Simulation summary

| crystal | space group | theory | result |
|---|---|---|---|
| KPO3NH3 (monopotassium phosphoramidate) | P21/c | DFT-r2SCAN | mean phonon frequency (K) 131 cm-1; mean phonon frequency (P) 611 cm-1; mean phonon frequency (O) 471 cm-1; mean phonon frequency (N) 681 cm-1; mean phonon frequency (H) 1743 cm-1 |
| CsH3Mg | R-3m | DFT-r2SCAN | mean phonon frequency (Cs) 65 cm-1; mean phonon frequency (Mg) 238 cm-1; mean phonon frequency (H) 841 cm-1 |
| NiO6ScTe | P42nm | r2SCAN+U | mean phonon frequency 390 cm-1; Debye temperature of the mean phonon frequency 747 K; widest phonon gap 24 cm-1; zero point energy 72.4 meV/atom; isochoric specific heat at 298 K 0.505 J/(g K) |
| Ba3FeRu2O9 | P63/mmc | r2SCAN+U | mean phonon frequency (Ba) 102 cm-1; mean phonon frequency (Fe) 213 cm-1; mean phonon frequency (Ru) 251 cm-1; mean phonon frequency (O) 382 cm-1 |